Formula; Symmetry; Case; Theory; Remark; Substitutional energy [eV]
B1 MgSe; -; Ge substituting for Se, 1 in every 27 substituted; r²SCAN; doubtful; 4.80
PoSbI; C2/m; Se substituting for I, 1 in every 12 substituted; LDA; -; 1.45
RuNi3Al4; P4/mmm; Cu substituting for Ni (next to 8 Al and 6 Ni), 1 in every 12 substituted; PBEsol; -; 0.79
ZrWN; P4/nmm; P substituting for N, 1 in every 8 substituted; PET-MAD-S 1.6 (machine-learned potential); -; 2.02
Pd5AuAl6; P2/m; In substituting for Pd (site 2 of 3), 1 in every 20 substituted; HSE06; doubtful; 3.01
YbPdTl; P31m; In substituting for Tl, 1 in every 9 substituted; PET-OMat-S (machine-learned potential); -; -0.53
Mg3La3AuIn2; P31m; Hg substituting for In, 1 in 12; PET-OMat-S (machine-learned potential); -; 0.05
Sn3Ge2Se10; P-3m1; Ga substituting for Sn (site 2 of 2), 1 in every 9 substituted; r²SCAN+rVV10; doubtful: it includes the strain energy of another functional's geometry; 0.67
SnMoSe4; -; Br substituting for Se (next to 2 Mo and 1 Sn) in a sheet, 1 in every 24 substituted; SevenNet-l3i5 (machine-learned potential); -; -0.18
In4Al3As2Sb5; Cm; Sn substituting for Al (next to 4 Sb), 1 in every 9 substituted; HSE06; -; 1.14
TaMn4Rh; F-43m; Ti substituting for Mn, 1 in every 16 substituted; TM; doubtful: it includes the strain energy of another functional's geometry; 0.15
alpha-PbO2; -; C substituting for Pb, 1 in every 8 substituted; HSE06; doubtful: it includes the strain energy of another functional's geometry; 2.39
1T-HfTe2; P-3m1; Sn substituting for Hf, 1 in every 9 substituted; r²SCAN+D3(BJ); -; 2.92
Ba2Au2Al6Si3; I4mm; Hg substituting for Al (next to 1 Al and 4 Au), 1 in 12; r²SCAN+SOC; doubtful: it includes the strain energy of another functional's geometry; 0.84
AgHg2BS4; Pmn21; Au substituting for Hg, 1 in every 8 substituted; HSE06; doubtful: it includes the strain energy of another functional's geometry; 1.36
La2AgCu; Pmn21; Au substituting for Ag, 1 in 8; SG4; doubtful: it includes the strain energy of another functional's geometry; -1.16
La2InGa; P4/mmm; Cu substituting for Ga, 1 in 8; optPBE-vdW; -; 0.85
Ru2B3; P63/mmc; Na substituting for Ru, 1 in every 16 substituted; PET-OMat-S (machine-learned potential); -; 5.06
W3Si5C8; Pm; Sn substituting for C (site 6 of 8), 1 in every 16 substituted; r²SCAN+SOC; doubtful: it includes the strain energy of another functional's geometry; 3.75
L21 TiNi2Sn; -; Si substituting for Sn, 1 in every 8 substituted; PBEsol; -; -1.03
merenskyite (PdTe2); -; Cl substituting for Te, 1 in every 36 substituted; r²SCAN; -; -0.37
In4Te2SeS; R3m; Si substituting for In (site 1 of 4), 1 in every 16 substituted; PET-OMat-S+D3(BJ) (machine-learned potential); -; 0.92
Fe2CoPt3Ni2; Pmmm; Ru substituting for Fe, 1 in 8; SOGGA; doubtful: it includes the strain energy of another functional's geometry; 1.10
Sr5Pb3F; Fmmm; In substituting for Pb (9-fold site), 1 in 12; optB88-vdW; doubtful: it includes the strain energy of another functional's geometry; 0.43
Al7P4As3; C2; Se substituting for P (site 2 of 2), 1 in every 8 substituted; PET-OMat-S (machine-learned potential); -; 0.11
alpha-UH2O4; -; Nb substituting for U, 1 in every 8 substituted; r²SCAN; doubtful: it includes the strain energy of another functional's geometry; 5.99
ilmenite-type CaSnO3; -; Ag substituting for Ca, 1 in every 8 substituted; r²SCAN+D3(BJ); -; 7.52
Ti5Ni7; P-3m1; Pd substituting for Ni (12-fold site), 1 in every 21 substituted; r²SCAN; -; 0.07
Al3B3As4Sb2; P3m1; P substituting for As (site 2 of 4), 1 in every 12 substituted; PET-OMat-S (machine-learned potential); -; 0.00
Ta2CN; Cmc21; S substituting for N, 1 in every 8 substituted; r²SCAN; -; 1.15
Mo4S2SeTe5; P3m1; P substituting for S (site 2 of 2), 1 in every 6 substituted; vdW-DF-C09; doubtful: it includes the strain energy of another functional's geometry; 1.37
Mo3Al2C; P4132; vanadium substituting for Mo, 1 in every 12 substituted; PBEsol; -; -0.62